Calculations on an O vacancy with added NH near the interface of SiO2 on Si0.5Ge0.5(001) strained to Si (0.3 Å into the Si0.5Ge0.5 from interface 1) with DFT (r2SCAN) (remark: one site in one model; one charge is only metastable; the passivant doesn't stay bonded at the defect; its rebonding leaves an atom further out short of a bond; the same calculation in HSE06 missed its lab check) yield a transition level above valence band of Si0.5Ge0.5 (0/-1) of 2.95 eV and a transition level above valence band of Si0.5Ge0.5 (0/-2) of 1.65 eV.

Calculations on one impact of a neutral 50 eV Ar atom on F-exchanged α-quartz SiO$_{2}$(0001) (9.7 geminal silanols per nm², 9.7 OH→F exchanges per nm²) (normal incidence aimed 1.19 Å from F and 1.39 Å from Si, the first 1.3 Å above the top and the second at the top, slab at 0 K, at F$_{max}$ on the projectile) with r2SCAN+rVV10 on r2SCAN geometries (remark: not checked against measurements; one trajectory, not a mean) yield a potential energy (relative to the slab at rest and the projectile far away) of 23.39 eV.

Calculations on the reaction HF(g) → F(surface) + 1/2 H2(g) on clean (2×2) adatom-reconstructed Si(111) surface, with rest atoms, after uptake of 2.6 F atoms/nm² (1.53 nm² surface cell) with HSE06//r2SCAN+rVV10 (remark: r2SCAN+rVV10 missed its lab check on metals; a rebuilt layer, which a real surface needn't reach) yield a mean reaction energy (from zero up to this coverage) of -2.00 eV.

Calculations on a Zn atom (neighbours O at 1.90, 2.00, 2.05 and 2.16 Å; nearest metal Zn at 2.78 Å; 5.09 Å from the defect) at an O vacancy holding one H (charge 0; as H on metal; the missing O was bonded to 1 Ga and 3 Zn; nearest metals Ga at 2.0 Å, Zn at 2.0 Å, Zn at 2.3 Å, Zn at 2.4 Å and Ga at 3.6 Å) in amorphous Ga-Zn-O with Ga:Zn = 1:2 with LAK on r2SCAN geometries (remark: a learned potential made the glass; this form is never the stable one in HSE06) yield a net s spin on the atom (in its PAW sphere) of 0.002 electrons, a net p spin on the atom (in its PAW sphere) of 0.001 electrons and a net d spin on the atom (in its PAW sphere) of 0.001 electrons.

Calculations on rock salt GaN with Ca on 25% of the cation sites and Nb on 12.5% of the cation sites (stress-free, one quasi-random Ga30Ca12Nb6N48 cell) with HSE06 on r2SCAN+rVV10 geometries (remark: the same calculation in r2SCAN+rVV10 missed its lab check) yield an energy relative to the wurtzite phase of 329.1 meV per formula unit.

With DFT (r2SCAN), we obtain for an interstitial Cl atom in MoN (space group Pnma) (energetically most favorable site, Cl dislodges N and takes its place, 6 Mo and 7 N around Cl, host N moved off regular sites) a vibrational energy ħω of Cl in the fixed host (lowest of three modes) of 42 meV, a vibrational energy ħω of Cl in the fixed host (middle of three modes) of 46 meV and a vibrational energy ħω of Cl in the fixed host (highest of three modes) of 47 meV.

Calculations on Al_4 on TiN(111):NH, with NH in all sites of the next N layer (unreacted with the surface) with r2SCAN+rVV10 (remark: this method missed its lab check; rests on an intact structure that is metastable against reacting with the surface; an idealized termination) yield an energy of the heaped or upright form less the flat-lying form of -0.63 eV.

With DFT (r2SCAN), we obtain for an In atom (bonded to 5 O; to 6 O without the defect; 2.83 Å from the defect) at an O vacancy holding two H (charge +2; as one H on metal and a hydroxyl; the missing O was bonded to 2 In, 1 Ga and 1 Zn; nearest metals Zn at 1.8 Å, Ga at 1.9 Å, In at 2.8 Å, In at 2.8 Å and In at 3.2 Å) in a-In–Ga–Zn–O with cation ratio In:Ga:Zn = 3:2:1 (remark: not checked against measurements; a learned potential made the glass; without the cell's charged background, about 0.2 eV higher per unit of positive charge; with the core hole its sign may differ) an initial-state In 1s binding-energy shift (relative to its element's mean in the defect-free film) of 0.54 eV and an initial-state In 1s binding-energy shift (relative to the same atom without the defect) of 0.15 eV.

With RPBE on r2SCAN geometries, we obtain for a primary knock-on nitrogen atom in GaN (space group P6$_{3}$mc) (hexagonal wurtzite lattice, struck atom bound to 4 gallium atoms, cell of 192 atoms at 0 K, a single 42.8 eV recoil in the [-0.79 -0.21 1 -0.34] direction, 40° from heading straight for a bonded atom, initial line of flight missing the gallium atom 1.5 Å ahead by 1.2 Å) (remark: not checked against measurements) an energy stored in the relaxed damage of 7.57 eV.

Calculations on an O atom (neighbours Ga at 1.82 Å (which has 5 O), In at 2.15 Å (6 O), In at 2.30 Å (6 O), In at 2.53 Å (6 O)) in amorphous In-Ga-Zn oxide (In:Ga:Zn = 2:1:1) (defect-free, quenched sample 8, 1 eV broadening, energy scale calibrated to ZnO's measured peak) with r2SCAN with half a core hole (remark: not checked against measurements; a learned potential made the glass) yield a peak cross-section of the O K-edge absorption (1st of 3 peaks) of 1.20 Mb, a peak cross-section of the O K-edge absorption (2nd of 3 peaks) of 0.95 Mb and a peak cross-section of the O K-edge absorption (3rd of 3 peaks) of 0.46 Mb.

With r2SCAN+rVV10, we obtain for the ligand transfer F* + Hhfac → hfac* + HF, which hands hfac to a top Li atom (originally bonded to 5 F) on LiF(100) (1.18 nm² cell) (remark: not checked against measurements; the product has a lower form) a reaction energy (from the separated reactants to the separated products) of 1.11 eV.

Calculations on Pb on the In site in ZnInGaO$_{4}$ (space group R3m) (ordered approximant, net defect charge +1 e) with DFT-PBEsol yield an on-site force constant of Pb (softest direction) of 12.5 eV/Å², an on-site force constant of Pb (intermediate direction) of 23.4 eV/Å² and an on-site force constant of Pb (stiffest direction) of 23.4 eV/Å².

Calculations on Ca on Zr's site next to interstitial H in monoclinic ZrO2 (space group P21/c) (charge 0, spin 1/2, about C1 symmetry, nucleus: O with 2 Zr at 2.09 to 2.14 Å, 1 O at 2.30 Å and 1 Ca at 2.50 Å, with the most spin) with r2SCAN on HSE06 geometries (remark: this charge is never the stable one) yield a quadrupole coupling eQVzz/h of ¹⁷O of -10.1 MHz and a net spin on the atom (in its Voronoi cell) of 0.595 electrons.

Calculations on the gas-phase proton-transfer reaction RuHF$_{4}$ + H$_{2}$ → RuH$_{2}$F$_{3}$ + HF with PW6B95-D3(BJ)//ωB97X-D3(BJ) (remark: the same calculation in ωB97M-V missed its lab check on activation energies; a lower saddle may exist; one step's saddle wasn't found in DFT) yield a transition-state enthalpy at 298 K (relative to the separated reactants, quartet path, step 1 of 2) of 149.3 kJ/mol.

With LAK on r2SCAN geometries, we obtain for a Ga atom (bonded to 5 O; 2.84 Å from the defect) at an O vacancy holding one H (charge -1; as H on metal; the missing O was bonded to 1 In and 2 Zn; nearest metals Zn at 1.2 Å, In at 1.8 Å, Zn at 2.0 Å, Zn at 3.2 Å and Zn at 3.3 Å) in a-In–Ga–Zn–O with cation ratio In:Ga:Zn = 2:1:3 (remark: such values missed their lab check; a learned potential made the glass; it may ionize in a larger cell; metals trap two of the electrons, and in HSE06 such forms are almost never as stable as charge +1) a quadrupole coupling C_Q of ⁷¹Ga of 12.8 MHz.

With RPBE + defect scattering theory, we obtain for N at a vacancy of Pt near Pt on Al's site in PtAl2 (space group Fm-3m) (remark: not checked against measurements) a residual resistivity in the dilute limit of 17.9 μΩ cm per at.%.

Calculations on a Si dangling bond (backed by three C) with N in place of the Si near the interface of nitrided SiO2 on the polar faces of 4H-SiC (d = 0.7 Å into 4H-SiC, interface 1, 4H-SiC (0001) (Si face)/nitrided SiO$_{2}$) with hybrid DFT (HSE06) (remark: one site in one model; not checked against measurements) yield a passivation reaction energy (negative if exothermic) exchanging atoms with N2 molecules and Si (Fermi level at mid-gap of 4H-SiC) of 3.22 eV.

With transition-state theory with Eckart tunneling on PBE0-D3(BJ)//ωB97X-D3(BJ), we obtain for the insertion channel of the gas-phase GeH$_{2}$ + SiF$_{4}$ reaction leading to GeH$_{2}$FSiF$_{3}$ (remark: the same calculation in ωB97M-V missed its lab check on rates; may be far slower at low pressure) a log10 of the rate constant in cm³ molecule⁻¹ s⁻¹ (100 °C, high-pressure limit) of -17.8, a log10 of the rate constant in cm³ molecule⁻¹ s⁻¹ (200 °C, high-pressure limit) of -16.8, a log10 of the rate constant in cm³ molecule⁻¹ s⁻¹ (300 °C, high-pressure limit) of -16.0 and a log10 of the rate constant in cm³ molecule⁻¹ s⁻¹ (400 °C, high-pressure limit) of -15.5.

Calculations on an O atom (bonded to 2 Ga and 2 Zn at 1.81 to 2.31 Å) in amorphous Ga-Zn oxide (Ga:Zn = 2:1) (defect-free, quenched sample 3) with DFT (r2SCAN) (remark: such values missed their lab check; a learned potential made the glass) yield a quadrupole coupling C_Q of ¹⁷O of 3.86 MHz and a field-gradient asymmetry η of 0.50.

With DFT (r2SCAN), we obtain for an O atom (bonded to 3 Ga; 3.15 Å from the defect) at an O vacancy (charge +2; the missing O was bonded to 1 In and 2 Ga; nearest metals In at 2.3 Å, Ga at 2.5 Å, Ga at 2.9 Å, Ga at 3.1 Å and Ga at 3.3 Å) in amorphous In-Ga-O with In:Ga = 1:5 (remark: such values missed their lab check; a learned potential made the glass; includes a lasting rearrangement of the glass) a quadrupole coupling C_Q of ¹⁷O of 6.07 MHz and a field-gradient asymmetry η of 0.14.

With HSE06 ΔSCF on r2SCAN+rVV10 geometries, we obtain for a C atom (bonded to 3 H and N; C-N 1.49 Å; one of 6 alike) of intact adsorbed Ti(NMe2)4 on clean β-Si$_{3}$N$_{4}$(0001) surface (adsorbate coverage of 0.67 per nm²) (remark: not checked against measurements; the surface is metastable, as it has a lower form; at best metastable, as a reacted form is lower) a core-level C 1s binding-energy shift (relative to C bonded to 3 H and N in gaseous Ti(NMe2)4, a mean over 8 such atoms) of 0.54 eV.

Calculations on a C atom (in CHO2; bonded to H and 2 O) of reacted HCOOH (split into CHO2 (on Hf) and H (on O)) on F-terminated amorphous HfO$_{2}$ (6.7 F nm⁻²) (adsorbate coverage of 0.84 per nm²) with r2SCAN ΔSCF on r2SCAN+rVV10 geometries (remark: its lab check passed, but had no case like this; one small patch, and a learned potential made the glass; the surface is metastable, as it has a lower form; other products may be lower; less sure, as electrons probably drifted into a level that the hole pulls down) yield a core-level C 1s binding energy (from the vacuum level of the adsorbate-free surface, calibrated to one measured line) of 294.14 eV.

With HSE06 on r2SCAN geometries, we obtain for a Zn atom (bonded to 4 O; 2.37 Å from the defect) at interstitial H (charge -1; as a hydroxyl; nearest metals Zn at 2.4 Å, Zn at 2.5 Å, In at 2.7 Å, In at 3.0 Å and Zn at 3.1 Å) in a-In–Ga–Zn–O with cation ratio In:Ga:Zn = 5:1:3 (remark: such values missed their lab check; a learned potential made the glass; it may ionize in a larger cell; metals trap two of the electrons, and in HSE06 such forms are almost never as stable as charge +1; the sign means little, as η is near 1) a quadrupole coupling C_Q of ⁶⁷Zn of -21.6 MHz.

Calculations on the V_Ni–He complex in Ni$_{2}$Al$_{3}$ (space group P$\bar{3}$m1) (He coordinated by 8 Al and 5 Ni) with RPBE on rescaled r2SCAN geometries (remark: not checked against measurements; a site further from the vacancy may bind it more) yield a binding energy of interstitial He to the vacancy (positive if they attract, without zero-point energy) of 0.00 eV and a binding energy of interstitial He to the vacancy (positive if they attract, with zero-point energy from r2SCAN) of 0.00 eV.

With DFT (r2SCAN), we obtain for Br diffusion along the Σ11 symmetric tilt grain boundary of fcc Rh with boundary plane (113) and tilt axis [1$\bar{1}$0] (remark: this method missed its lab check) an activation energy including any defect formation (along [1-10]) of 2.21 eV, an activation energy including any defect formation (along [33-2]) of 2.86 eV, an activation energy in the easiest direction minus the bulk's of -0.68 eV and an activation energy in the easiest direction minus the bulk's, plus the segregation energy of -1.42 eV.

Calculations on an In atom (bonded to 6 O; 3.35 Å from the defect) at interstitial H (charge -1; as H on metal; nearest metals In at 1.9 Å, In at 2.0 Å, In at 2.3 Å, Ga at 3.2 Å and In at 3.3 Å) in amorphous In-Ga-O with In:Ga = 2:1 with DFT (r2SCAN) (remark: such values missed their lab check, which had only other elements; a learned potential made the glass; usually not the lowest form at this charge) yield a quadrupole coupling C_Q of ¹¹⁵In of -217 MHz and a field-gradient asymmetry η of 0.89.

Calculations on the recoil ejection of SiCl from the surface of Si0.5Ge0.5(100)-(2×1), with one H on each dimer atom, then modified (H replaced by Cl: 4.9 per nm²) (kick along the outward normal to the group SiCl as a whole, which has 3 Si-Ge bonds to the surface and whose Si lies 2.03 Å below the highest atom, 1.22 nm² cell at 0 K, one trajectory after a recoil of 7.965 eV) with r2SCAN molecular dynamics yield a gain in potential energy (at 12.22 fs) of 1.08 eV, a gain in potential energy (at 23.82 fs) of 2.71 eV, a gain in potential energy (at 36.7 fs) of 4.13 eV, a gain in potential energy (at 54.3 fs) of 4.94 eV, a gain in potential energy (at 74.1 fs) of 4.96 eV and a gain in potential energy (at 96.1 fs) of 5.41 eV.

Calculations on initially bare rutile TiO2(110), after replacing 5.2 O per nm² by S (1.15 nm² surface cell) with r2SCAN+rVV10 (remark: sensitive to the slab's thickness) yield a highest occupied level of the slab's upper half (relative to vacuum) of -6.97 eV and a lowest unoccupied level of the slab's upper half (relative to vacuum) of -5.61 eV.

With r2SCAN + T-matrix and Boltzmann transport, we obtain for Y on the Si site in 3C-SiC (charge-neutral paramagnetic centers with 1 unpaired electron, N$_{def}$ = 1×10^20 cm^-3) (remark: this method missed its lab check; leaves out scattering by the defect's spin or reorientation; may not be converged in the phonon mesh) a reduction of the lattice thermal conductivity at 300 K of 63 % and an added thermal resistivity at 300 K of 3.4 m K/kW.

Calculations on Ir on the Ge site in rutile GeO$_{2}$ (charge 0, spin 1/2, about D2h symmetry, nucleus: O with 3 Ge at 1.88 to 1.91 Å, 3.93 Å from the atom with the most spin, mean of 8 alike) with r2SCAN on HSE06 geometries (remark: in a test radical the isotropic part was over 25% off the all-electron value) yield an isotropic ¹⁷O hyperfine coupling a of -1.03 MHz and an axial ¹⁷O hyperfine coupling b (A∥ = a + 2b) of -0.58 MHz.

With r2SCAN+rVV10, we obtain for the ligand transfer F* + HI → I* + HF, which hands I to a top In atom (originally bonded to 6 F) on InF$_{3}$ surface with (01$\bar{1}$2) orientation (1.17 nm² surface cell) (remark: not checked against measurements) an energy of the most strongly bound state found (relative to the separated reactants) of -1.79 eV and a reaction energy (from the most strongly bound state found to the separated products) of 1.20 eV.

Calculations on a rutile TiO$_{2}$ supercell (16 formula units) with 3 Sb and 1 Li substituting for Ti atoms (configuration: lowest energy found, geometry: stress-free, space group: C2, axes: ideal rutile with a ≤ b, single domain, 0 K, fixed strain) with DFT (LDA) (remark: the same calculation in r2SCAN+rVV10 missed its lab check; the rutile cell can't hold a distortion that may lower it; undoped rutile TiO2 comes out much too soft) yield a permittivity between fields of ±1 MV/cm (along b) of 82.6, a polarization induced by 1 MV/cm (along b) of 7.23 μC/cm² and an energy density stored at 1 MV/cm (along b) of 3.32 J/cm³.